Calculated properties

Compound & Space group & System & Theory & Density of electronic states g(E) within roughly 0.4 eV on either side of the Fermi level [states/eV per atom] \\
\hline
Y₄Bi₃ & I4̄3d & neutral yttrium-on-bismuth antisite defect, 28-atom cell & DFT-PBEsol & 0.942 \\